Calculated properties

According to LDA, Ti3Ga5 (Pmmm) has an E_form of -0.52 eV atom⁻¹.